DFT results

N4WZn3 (P-43m, No. 215) | DFT-r2SCAN | E_f -0.39 eV/atom